Simulation summary

r2SCAN+rVV10//rev-vdW-DF2 predicts that the surface reaction cyclo[CCCH2CH2CCHCH2CH](ads) → cyclo[CCCH2CHCCHCH2CH](ads) + H(ads) on Ir(111) (remark: the same calculation in rev-vdW-DF2 missed its lab check) has an Ea from the adsorbed reactant of 0.69 eV.